DFT results

We ran r2SCAN meta-GGA on Sr2PtNiO6 (R-3) (-1.5% biaxial strain in the (11-20) plane) and found that its volume is 11.6 Å³/atom.
We ran vdW-DF-cx on RbBrF$_{2}$ (R$\bar{3}$m, no. 166) and found that its volume is 27.8 Å³/atom.